DFT results

When HgPbSe2 (Pnma, No. 62) is calculated with PBE0, the calculated bandgap energy is 1.91 eV.